Calculated properties

r2SCAN predicts that K3CuS2 [I4_132, #214] has an incompressibility of 17 GPa. r²SCAN+rVV10 predicts that MgBe2Se3 [Imm2, #44] has an incompressibility of 69 GPa.